First-principles data

Formula & Space group & Case & Functional & Result \\
\hline
orthorhombic Co7 Ru1 & No. 35 & - & DFT-PBEsol & total magnetic moment per atom 1.3 μB/atom \\
Pd3Cu & Pmmm & - & PET-OMat-S (machine-learned potential) & bulk modulus K 156 GPa \\
TaMoS2Te2 & P-6m2 & +0.8% uniaxial strain along [0001] & vdW-DF-cx & mean atomic volume 22 Å^3/atom \\
tetragonal F2 Na4 Se2 Sr1 & No. 123 & - & PBE+D3(BJ) & mean atomic volume 27 Å^3/atom \\